Calculated properties

TaMoSe4 [Cm] was studied in rev-vdW-DF2 (remark: doubtful: it includes the strain energy of another functional's geometry), where its formation energy equals -0.74 eV per atom.
Within PET-OMat-S (machine-learned potential), Pt8Cu [I4/mmm] is found to have a formation energy of -0.05 eV per atom.
Within GGA-PBEsol, Eu4Zn7CuGa8 [I-42m] (remark: not the ground state) is found to have a formation energy of -0.43 eV per atom.
Within r²SCAN, Y4RuPt3 [P4/mmm] is found to have a formation energy of -1.08 eV per atom.